Calculated properties

| crystal | space group | case | method | result |
|---|---|---|---|---|
| Ga4PAsSb2 | P1 | Cm order with 54% unlike pairs | PBE | energy relative to the Cm order with 46% unlike pairs -21.19 meV/atom |
| KYSn2O6 | I-42m | - | MACE-MPA-0+D3(BJ) (machine-learned potential) | volume 13 Å³/atom |